First-principles data

Compound  Symmetry  Case  Theory  Computed band-gap energy [eV]
(100) In$_{2}$Pd$_{2}$Zn surface  #127  10.3 Å thick film  rev-vdW-DF2  0.00
(11-20) NaRhS$_{2}$ surface  #164  9.0 Å thick film  rSCAN  0.40
(11-20) CoCuSn$_{2}$ surface  #187  4.0 Å thick film  hybrid DFT (HSE06)  0.00
V7Ru  I4/mmm  (100) surface, 6.3 Å film  hybrid DFT (HSE06)  0.00